RPBE gives an ordered alloy with As substituting for 1 of 8 Si atoms in elemental silicon (Si) in Fd-3m (cell formula Si7As, SG P-43m, charge 0, tensile axis [111], other σ_ij = 0) a tensile stress (true) at 15% extension of 11.8 GPa, a tensile stress (true) at 17.5% extension of 12.4 GPa, a tensile stress (true) at 20% extension of 12.6 GPa, a tensile stress (true) at 22.5% extension of 12.5 GPa and a tensile stress (true) at 25% extension of 12.0 GPa. RPBE gives trisilicon tetranitride (Si3N4) in P63/m (isostructural with β-Si3N4, [2-1-10] tensile strain under uniaxial stress conditions) a tensile stress (true) at 15% extension of 43.3 GPa, a tensile stress (true) at 17.5% extension of 48.0 GPa, a tensile stress (true) at 20% extension of 51.5 GPa, a tensile stress (true) at 21.4% extension of 51.9 GPa, a tensile stress (true) at 22.5% extension of 51.8 GPa and a tensile stress (true) at 23.1% extension of 50.8 GPa. RPBE gives lithium metatantalate (LiTaO3) in R3c (LiNbO3-type, uniaxial tension along [0001], other stress components relaxed) a tensile stress (true) at 1% extension of 2.00 GPa, a tensile stress (true) at 2.5% extension of 4.99 GPa, a tensile stress (true) at 5% extension of 9.65 GPa, a tensile stress (true) at 7.5% extension of 13.8 GPa, a tensile stress (true) at 10% extension of 17.3 GPa and a tensile stress (true) at 12.5% extension of 20.1 GPa. r²SCAN predicts that an ordered alloy with Be substituting for 1 of 8 Ga atoms in gallium monoarsenide (GaAs) in F-43m (cell formula Ga7BeAs8, SG F-43m, charge 0, tensile axis [111], other σ_ij = 0) has a tensile stress (true) at 13.1% extension of 12.5 GPa, a tensile stress (true) at 13.7% extension of 12.6 GPa, a tensile stress (true) at 15% extension of 12.4 GPa and a tensile stress (true) at 17.5% extension of 11.9 GPa. GGA-PBEsol gives zinc monoxide (ZnO) in P63mc (wurtzite phase, under uniaxial tensile stress in the [10-10] direction) a tensile stress (true) at 1% extension of 1.17 GPa, a tensile stress (true) at 2.5% extension of 2.99 GPa, a tensile stress (true) at 5% extension of 6.16 GPa, a tensile stress (true) at 7.5% extension of 9.52 GPa, a tensile stress (true) at 10% extension of 12.9 GPa and a tensile stress (true) at 12.5% extension of 16.1 GPa. GGA-PBEsol predicts that carborundum (SiC) in P63mc (4H polytype, [10-10] uniaxial tension, all other stress components zero) has a tensile stress (true) at 1% extension of 4.60 GPa, a tensile stress (true) at 2.5% extension of 11.3 GPa, a tensile stress (true) at 5% extension of 21.8 GPa, a tensile stress (true) at 7.5% extension of 31.2 GPa, a tensile stress (true) at 10% extension of 39.3 GPa and a tensile stress (true) at 12.5% extension of 46.0 GPa. r²SCAN gives titanium(III) nitride (TiN) in Fm-3m (tensile loading in the [110] direction, uniaxial stress state) a tensile stress (true) at 1% extension of 4.73 GPa, a tensile stress (true) at 2.5% extension of 11.3 GPa, a tensile stress (true) at 5% extension of 20.9 GPa, a tensile stress (true) at 7.5% extension of 29.2 GPa, a tensile stress (true) at 10% extension of 36.1 GPa and a tensile stress (true) at 12.5% extension of 41.8 GPa. r²SCAN gives C in Fd-3m (in tension along [210], other stresses relaxed) a tensile stress (true) at 15% extension of 114.0 GPa and a tensile stress (true) at 17.5% extension of 121.9 GPa.